Computed values

compound	space group	functional	calculated minimum direct band gap [eV]
hexagonal SnZnSe2	P-6m2	DFT-HSE06	1.060